First-principles data

compound; case; method; remark; vertical defect-to-conduction-band transition energy, initial charge -2 [eV]
monoclinic hafnium dioxide; Ti substituting for Hf (Ti_Hf), N↑ − N↓ equivalent to 1 μB at q = -1 and 2 μB at q = -2; DFT-r2SCAN; such energies were too low in their lab check; 0.88